{"compound": "P63mc 4H-SiC with 2.08% As occupancy of the Si sublattice (1.0×10²¹ cm⁻³)", "system": "periodic array of neutral dopants, site beside 4 C (quasi-cubic), at the undoped r2SCAN lattice, site symmetry 3m, no spin-orbit coupling", "method": "TASK on r2SCAN geometries", "remark": "not checked against measurements; another form is close in energy, and other methods may prefer it", "conduction band edge shift ΔE_c on doping (lowest split level) [eV]": -0.131, "spectral weight carried by the lowest level arising from the conduction-band-edge splitting [%]": 27, "doping-induced shift of the second-lowest level of the split conduction band edge [eV]": -0.064, "spectral weight (split conduction band edge, 2nd-lowest level) [%]": 65}
{"compound": "Ge (Fd-3m) doped with 0.781 at.% substitutional Tl (3.4×10²⁰ cm⁻³)", "system": "periodic array of neutral dopants, at the undoped r2SCAN lattice, no spin-orbit coupling, conduction band edge taken at L", "method": "r²SCAN", "remark": "not checked against measurements", "conduction band edge shift ΔE_c on doping (lowest split level) [eV]": 0.015, "spectral weight carried by the lowest level arising from the conduction-band-edge splitting [%]": 74, "doping-induced shift of the second-lowest level of the split conduction band edge [eV]": 0.070, "spectral weight (split conduction band edge, 2nd-lowest level) [%]": 20}
{"compound": "GaN (space group P63mc) doped with 2.7×10²¹ cm⁻³ O (6.25% of the N sublattice)", "system": "periodic array of neutral dopants, at the undoped r2SCAN lattice, no spin-orbit coupling", "method": "LAK on r2SCAN geometries", "remark": "not checked against measurements", "conduction band edge shift ΔE_c on doping (lowest split level) [eV]": -0.443, "spectral weight carried by the lowest level arising from the conduction-band-edge splitting [%]": 90, "doping-induced shift of the second-lowest level of the split conduction band edge [eV]": 1.428, "spectral weight (split conduction band edge, 2nd-lowest level) [%]": 9}
{"compound": "Ge (Fd-3m) with Sn on 0.781% of the Ge sites (3.4×10²⁰ cm⁻³)", "system": "periodic array of neutral dopants, at the undoped r2SCAN lattice, no spin-orbit coupling, conduction band edge taken at L", "method": "LAK on r2SCAN geometries", "remark": "not checked against measurements", "conduction band edge shift ΔE_c on doping (lowest split level) [eV]": -0.001, "spectral weight carried by the lowest level arising from the conduction-band-edge splitting [%]": 89, "doping-induced shift of the second-lowest level of the split conduction band edge [eV]": 0.076, "spectral weight (split conduction band edge, 2nd-lowest level) [%]": 10}